Simulation summary

gallium monochloride (space group C2/m), shear strain of +3.6% between the [100] and [010] directions by r2SCAN+D3(BJ) => lowest zone-center optical phonon frequency (negative if imaginary) 61.22 cm⁻¹
rock-salt CaO (space group Fm-3m), +1.6% uniaxial strain along [110] by DFT-LDA => energy difference ΔE with respect to the unstrained lattice 2.102 meV per atom, uniaxial tensile stress (negative in compression) 3.214 GPa
ordered Ta₀.₂₅Nb₀.₇₅As (space group C2) by DFT-LDA => mixing enthalpy with respect to I41md NbAs and I41md TaAs -1.262 meV per atom
In₃Ga₄P₄As₃ (space group R3m) by PET-OMat-S (machine-learned potential) => cell volume per atom 24.5 Å³/atom
GdNi₄Sn (space group Cmmm) by PET-OMat-S (machine-learned potential) (remark: without LO-TO splitting) => top zone-centre optical mode 296 cm⁻¹
LiCa₂SbO (space group P4/mmm) by DFT (PBEsol) (remark: doubtful: the gap is so narrow that the bands may be inverted) => effective mass of electrons 0.08 m0
CuAgCdGeS₃Se (space group P1) by BEEF-vdW => mixing enthalpy with respect to Cm Ag₂CdGeS₃Se and Cm Cu₂CdGeS₃Se 1.871 meV per atom
CdHg₃Zn₄S₈ (space group P3m1) by DFT (r2SCAN) => computed energy band gap 0.69 eV